Mn2O3F (Imma) by r2SCAN+U → effective DOS Nv (T = 300 K) 2.6e+20 cm⁻³, splitting between the top valence band and the next same-spin band 0.00 eV, energy separation between the spin-up and spin-down valence-band maxima 0.37 eV
NiCr2Ti3(PO4)6 (P1) by r2SCAN+U → effective DOS Nv (T = 300 K) 5.5e+20 cm⁻³, splitting between the top valence band and the next same-spin band 0.45 eV, energy separation between the spin-up and spin-down valence-band maxima 2.09 eV
AmCs2O2F4 (C2/m) by r²SCAN → effective DOS Nv (T = 300 K) 1e+21 cm⁻³, splitting between the top valence band and the next same-spin band 0.08 eV, energy separation between the spin-up and spin-down valence-band maxima 0.58 eV
C6H9GdO9 (P21) by r2SCAN+rVV10 → effective DOS Nv (T = 300 K) 1e+20 cm⁻³, splitting between the top valence band and the next same-spin band 0.11 eV, energy separation between the spin-up and spin-down valence-band maxima 0.03 eV
CsCrSnF6 (Cm) by r2SCAN+U → effective DOS Nv (T = 300 K) 3.9e+20 cm⁻³, splitting between the top valence band and the next same-spin band 0.28 eV, energy separation between the spin-up and spin-down valence-band maxima 0.50 eV
VCr4CuSe8 (F-43m) by r²SCAN → effective DOS Nv (T = 300 K) 1.1e+20 cm⁻³, splitting between the top valence band and the next same-spin band 0.00 eV, energy separation between the spin-up and spin-down valence-band maxima 0.34 eV
ZnV4S8 (F-43m) by r²SCAN → effective DOS Nv (T = 300 K) 1e+21 cm⁻³, splitting between the top valence band and the next same-spin band 0.00 eV, energy separation between the spin-up and spin-down valence-band maxima 0.05 eV
VKCs2Br6 (Fm-3m) by r2SCAN+U+rVV10 → effective DOS Nv (T = 300 K) 4e+20 cm⁻³, splitting between the top valence band and the next same-spin band 0.02 eV, energy separation between the spin-up and spin-down valence-band maxima 0.27 eV
VNaRb2F6 (R-3m) by r2SCAN+U → effective DOS Nv (T = 300 K) 1.8e+21 cm⁻³, splitting between the top valence band and the next same-spin band 0.00 eV
FeBr2·4H2O (P21/c) by r2SCAN+U+rVV10 → effective DOS Nv (T = 300 K) 4.5e+20 cm⁻³, splitting between the top valence band and the next same-spin band 0.00 eV, energy separation between the spin-up and spin-down valence-band maxima 0.81 eV
Cr4MnZnSe8 (F-43m) by r²SCAN → effective DOS Nv (T = 300 K) 1.1e+20 cm⁻³, splitting between the top valence band and the next same-spin band 0.00 eV, energy separation between the spin-up and spin-down valence-band maxima 0.58 eV
CaFe2P4O14 (P-1) by r2SCAN+U → effective DOS Nv (T = 300 K) 4.8e+20 cm⁻³, splitting between the top valence band and the next same-spin band 0.07 eV, energy separation between the spin-up and spin-down valence-band maxima 0.04 eV
CoP4O11 (P21/c) by r2SCAN+U → effective DOS Nv (T = 300 K) 6.7e+20 cm⁻³, splitting between the top valence band and the next same-spin band 0.00 eV, energy separation between the spin-up and spin-down valence-band maxima 0.98 eV
PuNa3Br7 (Cm) by r2SCAN+rVV10 → effective DOS Nv (T = 300 K) 2.5e+20 cm⁻³, splitting between the top valence band and the next same-spin band 0.32 eV, energy separation between the spin-up and spin-down valence-band maxima 0.08 eV
rhombohedral lacunar spinel Mo4GaSe8 by r²SCAN → effective DOS Nv (T = 300 K) 5.4e+20 cm⁻³, splitting between the top valence band and the next same-spin band 0.00 eV, energy separation between the spin-up and spin-down valence-band maxima 0.08 eV
GaNiLa2O6 (C2/m) by r2SCAN+U → effective DOS Nv (T = 300 K) 1.9e+19 cm⁻³, splitting between the top valence band and the next same-spin band 0.81 eV, energy separation between the spin-up and spin-down valence-band maxima 0.81 eV
PdSiF6 (R-3) by r²SCAN → effective DOS Nv (T = 300 K) 1.9e+21 cm⁻³, splitting between the top valence band and the next same-spin band 0.00 eV, energy separation between the spin-up and spin-down valence-band maxima 0.07 eV
VZnO3 (Cmcm) by r2SCAN+U → effective DOS Nv (T = 300 K) 1.2e+21 cm⁻³, splitting between the top valence band and the next same-spin band 0.00 eV, energy separation between the spin-up and spin-down valence-band maxima 1.09 eV
V2PaTl3Te6 (C2/m) by r2SCAN+rVV10 → effective DOS Nv (T = 300 K) 2.1e+20 cm⁻³, splitting between the top valence band and the next same-spin band 0.05 eV, energy separation between the spin-up and spin-down valence-band maxima 0.09 eV
CoF3 (C2/m) by r2SCAN+U+rVV10 → effective DOS Nv (T = 300 K) 2.4e+21 cm⁻³, splitting between the top valence band and the next same-spin band 0.00 eV
In3Y2CeTe6 (C2/m) by r2SCAN+rVV10 → effective DOS Nv (T = 300 K) 1e+18 cm⁻³, splitting between the top valence band and the next same-spin band 1.59 eV, energy separation between the spin-up and spin-down valence-band maxima 0.20 eV
C12H20MnN6O8S2 (C2/m) by r2SCAN+rVV10 → effective DOS Nv (T = 300 K) 6.3e+20 cm⁻³, splitting between the top valence band and the next same-spin band 0.13 eV, energy separation between the spin-up and spin-down valence-band maxima 1.27 eV
C3H8CuN2O4 (P21/c) by r2SCAN+rVV10 → effective DOS Nv (T = 300 K) 1.1e+21 cm⁻³, splitting between the top valence band and the next same-spin band 0.00 eV
C10H16CoN2O4S4 (P21/c) by r2SCAN+rVV10 → effective DOS Nv (T = 300 K) 4.4e+20 cm⁻³, splitting between the top valence band and the next same-spin band 0.00 eV, energy separation between the spin-up and spin-down valence-band maxima 0.16 eV